Calculated properties

Within r²SCAN+rVV10, PbBaP2Se6 (P-1) is found to have a net magnetic moment μ of 0.00 Bohr magnetons per atom.